NiB2S4O16 (C2/c) | r2SCAN+U | enthalpy of formation -1.67 eV/atom
V5WRu6 (P2/m) | r2SCAN meta-GGA | enthalpy of formation -0.21 eV/atom